Crystal; Space group; Theory; E_mix (ref. SrO₃ and CaO₃, both Aea2) [meV/atom]
CaO₆Sr; #5; PBEsol; -0.262